Simulation summary

r2SCAN on HSE06 geometries gives Ag on Hf's site in monoclinic HfO2 (P21/c) (charge 0, spin 1/2, about C1 symmetry, nucleus: Hf with 7 O at 2.07 to 2.16 Å, 2.07 Å from the atom with the most spin) a spin density integrated over the atom's Voronoi cell of -0.017 electrons.
r²SCAN gives an O atom (bonded to 2 In, 1 Ga and 1 Zn; to 1 In, 1 Ga and 1 Zn without the defect; 3.30 Å from the defect) at an O vacancy (charge +2; the missing O was bonded to 1 In and 2 Ga; nearest metals Ga at 1.8 Å, In at 2.4 Å, Ga at 2.7 Å, Ga at 3.2 Å and In at 3.6 Å) in a-InGaZnO (In:Ga:Zn = 1:1:2) (remark: not checked against measurements; a learned potential made the glass; without the cell's charged background, about 0.2 eV higher per unit of positive charge; with the core hole its sign may differ) an initial-state ΔBE(O 1s) vs. the O mean in the defect-free film of 0.25 eV and a change in the atom's initial-state O 1s binding energy on introducing the defect of 0.35 eV.
CCSD(T) with measured sublimation enthalpies gives the reaction Rh(C2H4)2(acac)(g) + 13/2 H2(g) → Rh(s) + 2 CO(g) + 7 CH4(g) (acac: acetylacetonate) a Δ<sub>r</sub>H(298 K) of -5.21 eV.
r²SCAN predicts that amorphous indium tin oxide (In:Sn = 5:1 in atomic ratio) with interstitial hydrogen (mean over samples) (remark: a learned potential made the glass; not checked against measurements; the RPA puts such levels lower in energy) has a (+1/-1) CTL below the CBM (minimum-energy site for each charge, hydridic H only at -1) of -1.58 eV.
r2SCAN+rVV10 gives the band of the bend of OH bonded to Si (2 modes per cell) at the reacting site before the step Y-O-H* + HfCl4 → Y-O-HfCl3* + HCl (earlier: YCp3 binds at O-H and loses Cp as CpH, then H2O replaces the grafted group's Cp with OH, releasing CpH (twice)) on α-cristobalite SiO<sub>2</sub>(101) with a single-silanol density of 4.9 nm⁻² (1.6 nm² cell) (remark: such values missed their lab check in r2SCAN+rVV10; one OH had gained or lost an atom beforehand, which the equation doesn't show; noisy force constants) an intensity-weighted ⟨ν̃_harm⟩ of 988 1/cm.
PBEsol on HSE06 geometries predicts that the (Mg<sub>Hf</sub> + C<sub>O</sub>) complex in ordered Hf<sub>0.5</sub>Zr<sub>0.5</sub>O<sub>2</sub> (Pc, monoclinic) (polar orthorhombic phase, Hf and Zr in alternate (001) planes, charge +1, spin 1/2, on the O site with 2 Hf and 1 Zr at a mean 2.11 Å, about C1 symmetry, nucleus: Zr with 7 O at 2.10 to 2.30 Å, 2.98 Å from the atom with the most spin) (remark: this charge is never the stable one) has a ⁹¹Zr quadrupole coupling constant C<sub>Q</sub> of 25.0 MHz and a spin density integrated over the atom's Voronoi cell of 0.015 electrons.
r2SCAN+rVV10 + harmonic transition-state theory on rescaled rev-vdW-DF2 geometries and vibrations gives inward diffusion of C at the Si-terminated ZrSi2(021) surface (axes c < a < b, 1.6 C atoms/nm², from its most stable site up to 2.58 Å deep to that 2.58 to 5.16 Å deep) (remark: not checked against measurements; a host atom moved far off its site) a lg(k/s⁻¹) at 200 °C of -12.0, a lg(k/s⁻¹) at 300 °C of -7.7 and a lg(k/s⁻¹) at 400 °C of -4.6.
HISS predicts that sulfur on the oxygen site near the a-HfO<sub>2</sub>/1L-MoS<sub>2</sub> interface (1.4 Å into the amorphous HfO2 from interface 2, at a site bonded to 3 Hf) (remark: one site in one model; a metastable level in HSE06; includes a wider rearrangement of the stack; not converged with the cell's size; an unsure charge correction; the same calculation in HSE06 missed its lab check) has a thermodynamic charge transition level ε(+6/+5) relative to the valence band maximum of monolayer MoS<sub>2</sub> of 0.45 eV.
r²SCAN predicts that C<sub>O</sub> in rutile germanium dioxide (P4<sub>2</sub>/mnm, tetragonal) (charge -1, 1 unpaired electron) has a C displacement from the ideal lattice site of 0.03 angstrom.
PBE0-D3(BJ)//ωB97X-D3(BJ) predicts that the product-side complex on the gas-phase ligand-exchange pathway from Ta(CH<sub>3</sub>)Cl<sub>4</sub> + Al(CH<sub>3</sub>)<sub>3</sub> to Ta(CH<sub>3</sub>)<sub>2</sub>Cl<sub>3</sub> + Al(CH<sub>3</sub>)<sub>2</sub>Cl (singlet) (remark: not checked against measurements) has an enthalpy relative to the separated reactants at 298 K of -92.8 kJ mol⁻¹.
LAK on r2SCAN geometries predicts that an O vacancy (charge +1; the missing O was bonded to 3 Ga; nearest metals Ga at 1.6 Å, Ga at 2.1 Å, Ga at 2.2 Å, Ga at 3.1 Å and Zn at 3.3 Å) in amorphous Ga-Zn-O with Ga:Zn = 2:1 (remark: not checked against measurements; a learned potential made the glass; this form is never the stable one in HSE06) has a square root of the second central moment of the full EPR spectrum due to In, Ga and H hyperfine interactions of 89.9 mT, a standard deviation of the full EPR spectrum due to In, Ga and H hyperfine splittings excluding the largest-contributing nucleus of 9.8 mT and a participation ratio (PR) of the spin density as a fraction of a roughly 170-atom cell of 0.037.
PBEsol ΔSCF on r2SCAN+rVV10 geometries predicts that an F atom (bonded to W, and to W of the surface; one of 3 alike) of intact adsorbed WF6 on clean W(110) (coverage 0.88 per nm²) (remark: not checked against measurements; at best metastable, as a reacted form is lower) has a BE(F 1s) + Φ(adsorbate-free surface) − BE(F 1s, F bonded to W in WF<sub>6</sub> gas) of -3.45 eV.
RPBE ΔSCF on r2SCAN+rVV10 geometries predicts that a surface Ti atom (bonded to 5 N, and to O of the adsorbate; 0.1 Å above the adsorbate-free surface's top heavy atom) beside intact adsorbed SOCl2 on clean TiN(100) surface (coverage 0.86 per nm²) (remark: its lab check passed, but had no case like this; partly dissociated, with a bond stretched by over 18%; its calibration, in a metal, may not carry over; at best metastable, as a reacted form is lower) has a BE(Ti 2p3/2) relative to the Fermi edge with single-line experimental calibration of 455.14 eV.
optB88-vdW//rev-vdW-DF2 predicts that Hf/N-terminated HfN(100) with adsorbed HfI<sub>4</sub> (remark: the same calculation in rev-vdW-DF2 missed its lab check on binding energies) has a harmonic Gibbs free energy of adsorption at 10 Pa and 200 °C of -3.48 eV, a harmonic Gibbs free energy of adsorption at 10 Pa and 300 °C of -3.19 eV and a harmonic Gibbs free energy of adsorption at 10 Pa and 400 °C of -2.90 eV.
r2SCAN ΔSCF on r2SCAN+rVV10 geometries predicts that a Si atom (in SiH; bonded to H, and to 3 Pd of the surface) of reacted SiH2I2 (split into SiH (on Pd), H (on Pd) and 2 × I (on Pd)) on bare Pd(111) (coverage 0.95 per nm²) (remark: not checked against measurements; other products may be lower) has a work-function-corrected Si 2p3/2 BE shift (adsorbate-free surface Φ added) relative to Si coordinated by 2 H and 2 I in gas-phase SiH<sub>2</sub>I<sub>2</sub> of -3.32 eV, a Si 2p3/2 initial-state CLS (vs. Si bonded to 2 H and 2 I in gas-phase SiH<sub>2</sub>I<sub>2</sub>, adsorbate-free surface work function added) of -0.28 eV and a final-state (screening) part of the Si 2p3/2 shift (relative to Si bonded to 2 H and 2 I in gaseous SiH2I2, after adding the adsorbate-free surface's work function) of -3.04 eV.
HSE06 predicts that the (Sc<sub>Al</sub> + Ca<sub>Al</sub>) complex in AlN (aluminum nitride) (charge 0, spin 1/2, about C1 symmetry, nucleus: Ca with 4 N at 2.18 to 2.23 Å, part of the defect, 2.23 Å from the atom with the most spin) has a ⁴³Ca nuclear quadrupole coupling constant of -3.84 MHz, an electric field gradient asymmetry parameter of 0.31, a spin density integrated over the atom's Voronoi cell of 0.047 electrons, a l = 0 projected spin population in the atom's PAW sphere of 0.004 electrons, a p contribution to the site's PAW-sphere spin magnetisation of 0.014 electrons and a d-orbital spin population in the atom's PAW sphere of 0.031 electrons.